compound, case, method, remark, result
pristine W(110), "reaction [C5H7O2]* + MoCp2H2 → H* + [C5H7O2]MoH(C5H5)2* (MoCp2H2 = bis(cyclopentadienyl)dihydridomolybdenum) at a full inhibitor layer of acetylacetone (enol) (bound by Hacac → C5H7O2* + ½ H2; 2.7 per nm²), 10 Pa gas pressure, 1.48 nm² cell", transition-state theory on optB88-vdW//r²SCAN+rVV10, "not checked against measurements; from a constrained structure, not a true saddle; the final products' energy is unknown; with estimated vibrations", "log10 of the net rate per site in s⁻¹, ignoring competing reactions (150 °C) -58.4; log10 of the net rate per site in s⁻¹, ignoring competing reactions (250 °C) -47.5; log10 of the net rate per site in s⁻¹, ignoring competing reactions (350 °C) -40.0"
pristine Ru(0001), "reaction RuCpEt(CO)2 → Ru(C5H5)Et(CO)* + CO* (RuCpEt(CO)2 = dicarbonyl(cyclopentadienyl)(ethyl)ruthenium) at a full inhibitor layer of acetylacetone (enol) (bound by Hacac → C5H7O2* + ½ H2; 2.5 per nm²), less one molecule per cell,, 10 Pa gas pressure, 1.57 nm² cell", transition-state theory on rev-vdW-DF2//r²SCAN+rVV10, "not checked against measurements; from a constrained structure, not a true saddle; the product can fall back, so it assumes a further step that takes 1 s; the top may be a constrained point on the way into the layer; with estimated vibrations", "log10 of the net rate per site in s⁻¹, ignoring competing reactions (150 °C) -2.3; log10 of the net rate per site in s⁻¹, ignoring competing reactions (250 °C) -3.3; log10 of the net rate per site in s⁻¹, ignoring competing reactions (350 °C) -5.0"
non-crystalline HfO₂ with 6.7 surface OH groups per square nanometer, "reaction OH* + Hthd → thd* + H2O (Hthd = 2,2,6,6-tetramethyl-3,5-heptanedione (enol)), 10 Pa gas pressure, 2.39 nm² cell", transition-state theory on HSE06-D3(BJ)//r²SCAN+rVV10, r2SCAN+rVV10 missed its lab check on sticking probabilities; no saddle was found; one patch of a glass that a learned potential made; other bonds change too; with estimated vibrations, "log10 of the net rate per site in s⁻¹, ignoring competing reactions (150 °C) 4.1; log10 of the net rate per site in s⁻¹, ignoring competing reactions (250 °C) 4.2; log10 of the net rate per site in s⁻¹, ignoring competing reactions (350 °C) 4.2; log10 of the net rate per site in s⁻¹, ignoring competing reactions (450 °C) 4.2"
bare Cu(111), "reaction RuO4 → RuO3* + O* at a full inhibitor layer of 1,3-dimethylimidazol-2-ylidene (bound by IMe → C5H7N2* + ½ H2; 3.4 per nm²), less one molecule per cell,, 1.48 nm² cell, gas at 10 Pa", transition-state theory on rev-vdW-DF2//r²SCAN+rVV10, "not checked against measurements; the inhibitors move aside, over an unknown barrier; the product can fall back, so it assumes a further step that takes 1 s; with estimated vibrations", "log10 of the net rate per site in s⁻¹, ignoring competing reactions (150 °C) -4.9; log10 of the net rate per site in s⁻¹, ignoring competing reactions (250 °C) -3.8; log10 of the net rate per site in s⁻¹, ignoring competing reactions (350 °C) -3.1"
"amorphous Si₃N₄, surface groups: 4.3 NH₂/nm² + 4.3 NH/nm²", "reaction [C5H7O2]* + Hf(NO3)4 → NO3* + [C5H7O2]Hf(NO3)3 at a full inhibitor layer of acetylacetone (enol) (bound by Hacac + NH2* → C5H7O2* + NH3; 3.4 per nm²), 10 Pa gas pressure, 1.16 nm² cell", transition-state theory on ωB97M-V//r²SCAN+rVV10, "not checked against measurements; a higher saddle may lie on the way; from a constrained structure, not a true saddle; its edge-sharing tetrahedra may be unusually reactive; one patch of a glass that a learned potential made; the slab has a lower form; with estimated vibrations", "log10 of the net rate per site in s⁻¹, ignoring competing reactions (150 °C) -38.9; log10 of the net rate per site in s⁻¹, ignoring competing reactions (250 °C) -30.7; log10 of the net rate per site in s⁻¹, ignoring competing reactions (350 °C) -26.3"
clean TiN(100), "reaction Hf(NMe2)4 → C8H23HfN4* + H* (by C-H scission, on the surface's metal atoms; Hf(NMe2)4 = tetrakis(dimethylamido)hafnium) at a full inhibitor layer of acetic acid (bound by AcOH → C2H3O2* + ½ H2; 5.6 per nm²), 10 Pa gas pressure, 1.78 nm² cell", transition-state theory on rev-vdW-DF2//r²SCAN+rVV10, "not checked against measurements; from a constrained structure, not a true saddle; its electronic state is in doubt; the final products' energy is unknown; with estimated vibrations", "log10 of the net rate per site in s⁻¹, ignoring competing reactions (150 °C) -40.0; log10 of the net rate per site in s⁻¹, ignoring competing reactions (250 °C) -33.8; log10 of the net rate per site in s⁻¹, ignoring competing reactions (350 °C) -29.6"
AlN(0001) with 75% of the surface Al atoms bearing NH₂ and 25% bearing NH₃, "reaction MoCl5 → MoCl4(NH)* + Cl* (in which its Mo-Cl bond parts, with what it took from the surface in brackets), 10 Pa gas pressure, 1.00 nm² cell", transition-state theory on optB88-vdW//r²SCAN+rVV10, r2SCAN+rVV10 missed its lab check on sticking probabilities; includes a surface proton's move; other bonds change too; the polar slab has an unscreened field; with estimated vibrations, "log10 of the net rate per site in s⁻¹, ignoring competing reactions (150 °C) -4.5; log10 of the net rate per site in s⁻¹, ignoring competing reactions (250 °C) -4.0; log10 of the net rate per site in s⁻¹, ignoring competing reactions (350 °C) -3.7; log10 of the net rate per site in s⁻¹, ignoring competing reactions (450 °C) -3.4"
non-crystalline Al₂O₃ with 7.2 surface OH groups per square nanometer, "reaction [C4H4N]* + MoO2Cl2 → Cl* + [C4H4N]MoO2Cl at a full inhibitor layer of pyrrole (bound by pyrrole + OH* → C4H4N* + H2O; 2.7 per nm²), less one molecule per cell,, 10 Pa gas pressure, 1.11 nm² cell", transition-state theory on HSE06-D3(BJ)//r²SCAN+rVV10, "not checked against measurements; from a constrained structure, not a true saddle; one patch of a glass that a learned potential made; the slab has a lower form; with estimated vibrations", "log10 of the net rate per site in s⁻¹, ignoring competing reactions (250 °C) -2.6; log10 of the net rate per site in s⁻¹, ignoring competing reactions (400 °C) -2.1; log10 of the net rate per site in s⁻¹, ignoring competing reactions (550 °C) -1.7"
amorphous WO₃ with 4.1 OH/nm² (model of the native oxide on W), "reaction O-H* + Ru(EtCp)2 → O-Ru(EtCp)* + EtCpH (Ru(EtCp)2 = bis(ethylcyclopentadienyl)ruthenium) at a full inhibitor layer of (dimethylamino)trimethylsilane (bound by SiMe3(NMe2) + H* → SiC3H9* + C2H7N; 2.7 per nm²), less one molecule per cell,, 10 Pa gas pressure, 1.46 nm² cell", transition-state theory on rev-vdW-DF2//r²SCAN+rVV10, not checked against measurements; no saddle was found; one patch of a glass that a learned potential made; the products lie above the transition state; with estimated vibrations, "log10 of the net rate per site in s⁻¹, ignoring competing reactions (150 °C) -26.7; log10 of the net rate per site in s⁻¹, ignoring competing reactions (250 °C) -21.9; log10 of the net rate per site in s⁻¹, ignoring competing reactions (350 °C) -18.6"
"H-terminated Si(100)-(2×1), one H per surface dimer atom", "reaction hexyne → C6H10* (in which the surface's Si-Si bond parts; hexyne = 3-hexyne), 10 Pa gas pressure, 1.18 nm² cell", transition-state theory on optB88-vdW//r²SCAN+rVV10, r2SCAN+rVV10 missed its lab check on sticking probabilities; with estimated vibrations, "log10 of the net rate per site in s⁻¹, ignoring competing reactions (150 °C) -16.6; log10 of the net rate per site in s⁻¹, ignoring competing reactions (250 °C) -13.6; log10 of the net rate per site in s⁻¹, ignoring competing reactions (350 °C) -11.5; log10 of the net rate per site in s⁻¹, ignoring competing reactions (450 °C) -10.0"
non-crystalline SiO₂ with 4.1 surface OH groups per square nanometer, "reaction O-H* + TiCl4 → O-TiCl3* + HCl at a full inhibitor layer of acetic acid (bound by AcOH + OH* → C2H3O2* + H2O; 3.4 per nm²), less one molecule per cell,, 10 Pa gas pressure, 1.45 nm² cell", transition-state theory on optB88-vdW//r²SCAN+rVV10, not checked against measurements; one patch of a glass that a learned potential made; the slab has a lower form; with estimated vibrations, "log10 of the net rate per site in s⁻¹, ignoring competing reactions (150 °C) 0.7; log10 of the net rate per site in s⁻¹, ignoring competing reactions (250 °C) 0.6; log10 of the net rate per site in s⁻¹, ignoring competing reactions (350 °C) 0.5"
"amorphous MoO₃ with an OH density of 4.1 nm⁻², as a model of native Mo oxide", "reaction Hf(OiPr)4 → Hf(OiPr)3* + OiPr* (Hf(OiPr)4 = tetraisopropoxohafnium), 10 Pa gas pressure, 1.46 nm² cell", transition-state theory on rev-vdW-DF2//r²SCAN+rVV10, "this method missed its lab check on sticking probabilities; crowded by its periodic images; from a constrained structure, not a true saddle; includes a rearrangement of the surface; one patch of a glass that a learned potential made; the product can fall back, so it assumes a further step that takes 1 s; with estimated vibrations", "log10 of the net rate per site in s⁻¹, ignoring competing reactions (150 °C) 1.6; log10 of the net rate per site in s⁻¹, ignoring competing reactions (250 °C) -1.2; log10 of the net rate per site in s⁻¹, ignoring competing reactions (350 °C) -3.9; log10 of the net rate per site in s⁻¹, ignoring competing reactions (450 °C) -5.8"
"OH-terminated wz-CoO(0001), 5.7 bridge-bonded OH per nm², a model for cobalt's native oxide", "reaction OH* + BuPO3H2 → O2P(OH)Bu* + H2O (BuPO3H2 = butylphosphonic acid), 10 Pa gas pressure, 1.40 nm² cell", transition-state theory on optB88-vdW//r²SCAN+rVV10, r2SCAN+rVV10 missed its lab check on sticking probabilities; an upper limit; no saddle was found; this method nearly closes the oxide's gap; with estimated vibrations, "log10 of the net rate per site in s⁻¹, ignoring competing reactions (150 °C) 4.3; log10 of the net rate per site in s⁻¹, ignoring competing reactions (250 °C) 4.3; log10 of the net rate per site in s⁻¹, ignoring competing reactions (350 °C) 4.3; log10 of the net rate per site in s⁻¹, ignoring competing reactions (450 °C) 4.2"
pristine Mo(110), "reaction [C4H9O3P]H* + Hf(NMe2)4 → [C4H9O3P]Hf(NMe2)3* + HNMe2 (Hf(NMe2)4 = tetrakis(dimethylamido)hafnium) at a full inhibitor layer of butylphosphonic acid (bound by BuPO3H2 → PC4H10O3* + ½ H2; 5.9 per nm²), 10 Pa gas pressure, 1.54 nm² cell", transition-state theory on optB88-vdW//r²SCAN+rVV10, "not checked against measurements; from a constrained structure, not a true saddle; the final products' energy is unknown; with estimated vibrations", "log10 of the net rate per site in s⁻¹, ignoring competing reactions (150 °C) -62.4; log10 of the net rate per site in s⁻¹, ignoring competing reactions (250 °C) -51.7; log10 of the net rate per site in s⁻¹, ignoring competing reactions (350 °C) -44.4"
amorphous TiO2 with 4.1 OH per nm², "reaction Hf(OtBu)4 → Hf(OtBu)3* + OtBu* (Hf(OtBu)4 = tetrakis(tert-butoxo)hafnium), 1.46 nm² cell, gas at 10 Pa", transition-state theory on rev-vdW-DF2//r²SCAN+rVV10, "this method missed its lab check on sticking probabilities; crowded by its periodic images; one patch of a glass that a learned potential made; the product can fall back, so it assumes a further step that takes 1 s; the product is barely a minimum", "log10 of the net rate per site in s⁻¹, ignoring competing reactions (150 °C) -2.6; log10 of the net rate per site in s⁻¹, ignoring competing reactions (250 °C) -2.1; log10 of the net rate per site in s⁻¹, ignoring competing reactions (350 °C) -4.0; log10 of the net rate per site in s⁻¹, ignoring competing reactions (450 °C) -5.8"
pristine Pt(111), "reaction HfCp2Cl2 → Hf(C5H5)Cl2* + C5H5* (HfCp2Cl2 = dichlorobis(cyclopentadienyl)hafnium), 10 Pa gas pressure, 1.07 nm² cell", transition-state theory on r²SCAN+rVV10, "this method missed its lab check on sticking probabilities; a lower, reacted state exists; its electronic state is in doubt; the saddle covers only part of the step; the saddle may be that of another motion; with estimated vibrations", "log10 of the net rate per site in s⁻¹, ignoring competing reactions (150 °C) 4.1; log10 of the net rate per site in s⁻¹, ignoring competing reactions (250 °C) 4.1; log10 of the net rate per site in s⁻¹, ignoring competing reactions (350 °C) 4.0; log10 of the net rate per site in s⁻¹, ignoring competing reactions (450 °C) 4.0"